DFT results

Ba4MgSn3O12 (barium magnesium tin oxide) (#229)
functional: DFT-r2SCAN
formation energy per atom: -2.37 eV per atom

Ca2SiO3(OH)2 (Pbca)
functional: DFT-r2SCAN
mean Bader basin volume V_Bader of Ca: 12.1 Å3
mean Bader basin volume V_Bader of H: 2.0 Å3
mean Bader basin volume V_Bader of Si: 2.9 Å3
mean Bader basin volume V_Bader of O: 16.8 Å3